Calculated properties

PBE0-D3(BJ)//ωB97X-D3(BJ) gives the gas-phase dissociative ionization e⁻ + MnCp(CO)(CNMe) → MnCp(CO)⁺ + CNMe + 2 e⁻ (CNMe: methyl isocyanide) (remark: not checked against measurements; a ground state's spin is unsure) a thermodynamic threshold energy at 0 K of 7.34 eV.

rev-vdW-DF2 gives the band of the symmetric C-H stretch of CH3 bonded to Si (3 modes per cell) at the reacting site before the step O-SiMe3* + AlCl3 → O-AlCl2* + SiMe3Cl (earlier: SiMe3(NMe2) binds at O-H and loses NMe2 as HNMe2) on (101)-oriented alpha-cristobalite SiO2 with 4.9 Q3 Si-OH surface sites per nm² (1.6 nm² supercell) (remark: such values missed their lab check in r2SCAN+rVV10) an intensity-weighted band center in the harmonic approximation of 2931 cm-1.

rev-vdW-DF2 gives Mg_3 on clean β-Si3N4(0001) (lowest total energy among the structures sampled, no cluster-surface reaction) (remark: the same calculation in r2SCAN+rVV10 missed its lab check; the intact adatom is only metastable; the surface is metastable, as it has a lower form) an energy gain per atom on clustering of isolated adatoms (positive if clustering is favourable) of 0.06 eV and an E_(N−1) + E1 − EN (adsorbed clusters and isolated adatom) of 0.02 eV.

r2SCAN-D4/SMD//B3LYP-D4 gives the aqueous cleavage of the Zn-O bond of Zn(OH)(H2O)2-OIn(OH)2(H2O) (a cluster model of an oxide of In, Ga, Zn or Sn, such as IGZO or ITO) by HF with H3O⁺ (with 3 extra waters treated explicitly, 1 mol L⁻¹ preassembled etchant, metal first coordinates the incoming group) (remark: this method missed its lab check; the change with temperature is unreliable; the metal has fewer neighbors than in many solids, so may react far more easily than its film; the metal may hold too few waters; ωB97M-V's barriers on metals are below measured ones; forms with a further bridge, which can be much lower, were left out) a log10(k_Eyring/s⁻¹) per bond at 80 °C with 1 mol/L pre-associated etchant of 8.3.

harmonic transition-state theory on RPBE//rev-vdW-DF2 gives the reaction Hf(CH3O)(MeCp)2(NH)* + H* → Hf(MeCp)2(NH)* + CH3OH* on Hf/N-terminated HfN(100) (remark: a much lower path may exist; only an estimate, as no saddle converged) a log10(kf/s⁻¹) at 200 °C, per site at unit coverages of -8.4, a log10(kf/s⁻¹) at 300 °C, per site at unit coverages of -4.5 and a log10(kf/s⁻¹) at 400 °C, per site at unit coverages of -1.8.

RPBE//rev-vdW-DF2 gives Zn(C2H5)2_ads → Zn(C2H5)_ads + C2H5_ads on the Ir(111) slab (areal density of preadsorbed C2H5 = 4.8 nm⁻²) (1.03 nm² surface supercell) an apparent activation barrier, referenced to the gas-phase reactant of 1.40 eV and a TS energy shift, covered minus clean surface, gas-referenced of 1.42 eV.

PBE0-D3(BJ) on r2SCAN+rVV10 geometries gives the reaction Hf-O + HBr → Hf-Br + H-O of one molecule with one Hf-O bond in Hf2Si2O5N2 in non-crystalline form (at one 2.05 Å bond picked for a low transition state, with the attacked Hf bonded to 4 O and 1 N, and the leaving O to 1 Si and 1 Hf at an angle of 139° to the bond) (remark: a learned potential made the glass) a calculated Γ-point band gap of the cell before the molecule is introduced of 4.85 eV.

ωB97M-V/SMD//B3LYP-D4 predicts that aqueous acid attack by H3O⁺ on cluster-modeled InAs (In(OH)2(H2O)-AsH2) with hydrolytic In-As bond rupture (4 additional explicit water molecules, 1 M etchant, hydrolysis) (remark: this method missed its lab check; the change with temperature is unreliable; the metal has fewer neighbors than in many solids, so may react far more easily than its film; the metal may hold too few waters; ωB97M-V's barriers on metals are below measured ones) has a Gibbs free energy barrier at 80 °C (largest rise from the reactants or any preceding minimum) of 95.9 kJ mol⁻¹, a log10 of the per-bond transition state theory rate in s⁻¹ at 80 °C in 1 M etchant of -1.3, a Gibbs free energy barrier at 160 °C (largest rise from the reactants or any preceding minimum) of 96.1 kJ mol⁻¹ and a log10 of the per-bond transition state theory rate in s⁻¹ at 160 °C in 1 M etchant of 1.4.

LAK on r2SCAN geometries predicts that a Zn atom (bonded to 4 O and 1 H; to 4 O without the defect; 2.04 Å from the defect) at an O vacancy holding two H (charge 0; as two H on metals; the missing O was bonded to 1 Ga and 3 Zn; nearest metals Zn at 1.6 Å, Ga at 2.0 Å, Zn at 2.2 Å, Zn at 2.3 Å and Ga at 3.3 Å) in amorphous Ga-Zn mixed oxide with a molar Ga-to-Zn ratio of 1:5 (remark: such values missed their lab check; a learned potential made the glass) has a nuclear quadrupole coupling constant C_Q of ⁶⁷Zn of 23.7 MHz.

rev-vdW-DF2 predicts that a bilayer of SnSSe (S-Sn-Se from the bottom) on GaSe midway between AbbA BcA and AbbA CaB stacking (atomic planes listed from the bottom, A/B/C for anions, layers strained to share one in-plane unit cell) (remark: not checked against measurements; sensitive to the choice of valence shells) has an interlayer sliding energy relative to the AbbA BcA registry of 21.63 meV per unit cell and an interlayer gap Δz between the interfacial atomic planes of 3.169 Å.

RPBE gives interstitial O at the Σ5 (310)[001] symmetric tilt grain boundary in bcc Mo (boundary decorated with one O atom per 0.31 nm², elongated along its normal at 0 K with the cross-section held fixed, bicrystal cell of 52 sites, smallest width 5.2 Å, interboundary distance 13 Å) (remark: not checked against measurements; a rearranged structure's, as its atoms slid first; usually a few % past an instability) an ideal tensile strength σ_max (peak normal stress) of 22.6 GPa.

r2SCAN with HSE06 band edges predicts that a lead atom occupying a scandium lattice site in ordered Sc0.125Al0.875N (space group Cm, monoclinic) (ordered phase of the alloy) (remark: a charge may not be stable; such peaks were too low in GaN; this method missed its lab check on levels) has a photoluminescence peak energy for radiative recombination of a valence-band hole with the defect in charge state 0 of 2.94 eV.

harmonic transition-state theory on RPBE//rev-vdW-DF2 predicts that the Si-terminated HfSi(210) (axes b < c < a) step SiN(CH3)2* + H* → HN(CH3)2* + Si* has a log10(kf/s⁻¹) at 200 °C, per site at unit coverages of -2.4, a log10(kf/s⁻¹) at 300 °C, per site at unit coverages of 0.4, a log10(kf/s⁻¹) at 400 °C, per site at unit coverages of 2.3 and a log10 of the backward rate constant in site⁻¹ s⁻¹ at 300 °C and unit coverages of -2.4.

harmonic transition-state theory on optB88-vdW//rev-vdW-DF2 gives the reaction Zr(cyclo[CCHCHCHCH])(Cp)* → Zr(Cp)* + cyclo[CCHCHCHCH]* on Si-terminated ZrSi2(021) (axes c < a < b) (remark: the same calculation in rev-vdW-DF2 missed its lab check on barriers) a log10 of the rate constant of the forward reaction in s⁻¹ at 200 °C of -5.8, a log10 of the rate constant of the forward reaction in s⁻¹ at 300 °C of -2.5, a log10 of the rate constant of the forward reaction in s⁻¹ at 400 °C of -0.1 and a log10 of the backward rate constant in site⁻¹ s⁻¹ at 300 °C and unit coverages of 1.7.

HSE06 ΔSCF on r2SCAN+rVV10 geometries gives a C atom (bonded to 2 H and C, and to Ge of the surface; one of 2 alike) of intact adsorbed C2H4 on bare Ge(100), with buckled dimers (p(2×2)) (coverage 0.78 per nm²) an EB(C 1s) (adsorbate-free surface E_vac = 0, calibrated to one experimental line) of 288.54 eV.

optB88-vdW//rev-vdW-DF2 gives CH3CHI adsorbed on Ru(0001) precovered with 9.8 CO per nm² (1.02 nm² cell) (remark: the same calculation in rev-vdW-DF2 missed its lab check on clean surfaces; an adsorbed state may be short-lived) a formation energy taking CH4(g), HI(g) and H2(g) as reference states of 1.15 eV and a change in adsorbate binding energy from the clean surface (positive = weakened, negative = strengthened) of -0.85 eV.